Computed values

According to r2SCAN, aluminum antimonide (AlSb) (F$\bar{4}$3m) (in tension along [111], other stresses relaxed) (remark: this method missed its lab check) has an ideal tensile strength σ$_{ideal}$ at the first Cauchy stress maximum of 11.1 GPa and an ideal strength to Young's modulus ratio of 0.111.
According to r2SCAN, beryllium oxide (BeO) (P6$_{3}$mc) (wurtzite structure, in tension along [0001], other stresses relaxed) (remark: this method missed its lab check) has an ideal tensile strength σ$_{ideal}$ at the first Cauchy stress maximum of 31.2 GPa and an ideal strength to Young's modulus ratio of 0.067.
According to r2SCAN+rVV10, GaS (P63/mmc) (β-GaS-type structure, in tension along [0001], other stresses relaxed) (remark: this method missed its lab check; the structure may change to another form before the highest stress) has an ideal tensile strength σ$_{ideal}$ at the first Cauchy stress maximum of 1.18 GPa and an ideal strength to Young's modulus ratio of 0.028.
According to PBEsol, titanium diboride (TiB$_{2}$) (P6/mmm) (AlB2-type structure, in tension along [10-10], other stresses relaxed) (remark: the same calculation in r2SCAN missed its lab check) has an ideal tensile strength σ$_{ideal}$ at the first Cauchy stress maximum of 57.2 GPa.
At the PBEsol level, an ordered alloy with Zn on 1 of 16 Mo sites in Mo (Im-3m) (neutral Mo15Zn cell of symmetry Pm-3m, in tension along [100], other stresses relaxed) (remark: not checked against measurements; earlier instabilities weren't tested) shows an ideal tensile strength σ$_{ideal}$ at the first Cauchy stress maximum of 24.3 GPa, an engineering strain at the peak of the tensile stress–strain curve of 12.5 % and a relative change in theoretical tensile strength σ$_{th}$ vs. the pure host of -19.2 %.
At the r2SCAN level, an ordered substitutional alloy with Ni occupying 1/16 of the Cu sites in copper (Cu) (Fm$\bar{3}$m) (neutral Cu15Ni cell of symmetry Im-3m, in tension along [110], other stresses relaxed) (remark: not checked against measurements; earlier instabilities weren't tested) shows an ideal tensile strength σ$_{ideal}$ at the first Cauchy stress maximum of 5.80 GPa, an engineering strain at the peak of the tensile stress–strain curve of 7.5 % and a relative change in theoretical tensile strength σ$_{th}$ vs. the pure host of 6.7 %.
At the PBEsol level, dimolybdenum carbide (Mo$_{2}$C) (Pbcn) (ζ-Fe2N-type structure, axes a < c < b, in tension along [010], other stresses relaxed) (remark: the same calculation in r2SCAN missed its lab check; the functionals may not fail in the same way; in r2SCAN an instability sets in before the peak) shows an ideal tensile strength σ$_{ideal}$ at the first Cauchy stress maximum of 38.4 GPa.
At the r2SCAN level, an ordered substitutional alloy with La occupying 1/16 of the W sites in tungsten (W) (Im$\bar{3}$m) (neutral W15La cell of symmetry Pm-3m, in tension along [100], other stresses relaxed) (remark: not checked against measurements; earlier instabilities weren't tested) shows an ideal tensile strength σ$_{ideal}$ at the first Cauchy stress maximum of 25.2 GPa, an engineering strain at the peak of the tensile stress–strain curve of 12.5 % and a relative change in theoretical tensile strength σ$_{th}$ vs. the pure host of -22.1 %.
At the RPBE level, tungsten disilicide (WSi$_{2}$) (I4/mmm) (C11b structure, in tension along [111], other stresses relaxed) (remark: the same calculation in r2SCAN missed its lab check; in r2SCAN an instability sets in before the peak) shows an ideal tensile strength σ$_{ideal}$ at the first Cauchy stress maximum of 36.9 GPa.